Formula, System, Method, Remark, Result
bare TiC(100), "ordered monolayer of the phosphonic acid C12H27O3P (R-PO(OH)2 → RPO3H* + ½ H2, R = dodecyl), 3.57 molecules per nm², 1 per cell", rev-vdW-DF2, -, tail gauche bond count 0 per cell; mean number of adsorbate–substrate bonds 2 per molecule; average adsorbate–substrate bond length d(O–Ti) 2.06 angstrom
reaction of aqueous H3PO4 with the B(NH2)(OH)–NHB(NH2)2 cluster (BN model) breaking the B–N bond, "3 further explicit waters, etchant at 1 mol/L, associative path", r2SCAN-D4/SMD//B3LYP-D4, "this method missed its lab check; the change with temperature is unreliable; probably overstates the barrier, as another protonated group would leave first", "log10 k (Eyring, per bond, k in s⁻¹, 80 °C, 1 M etchant) 6.7; log10 k (Eyring, per bond, k in s⁻¹, 160 °C, 1 M etchant) 7.5"
α-aluminium oxide, "Zn_Al–H_i center, charge +1, spin 1/2, about C1 symmetry, nucleus: Al with 6 O at 1.84 to 1.95 Å, 1.93 Å from the atom with the most spin", HSE06, the isotropic part lacks core polarization, a_iso(²⁷Al) -15.0 MHz; ²⁷Al anisotropic hyperfine constant b (A∥ = a + 2b) 0.97 MHz
reaction Mo(N(CH3)2)4* + H* → Mo(N(CH3)2)3* + HN(CH3)2* on Mo/Si-terminated tetragonal MoSi2(110), -, r2SCAN+rVV10//rev-vdW-DF2, "the same calculation in rev-vdW-DF2 missed its lab check; the saddle is only one stage's, and another may be higher; DFT didn't follow the whole path", barrier height from the separately adsorbed reactants 1.28 eV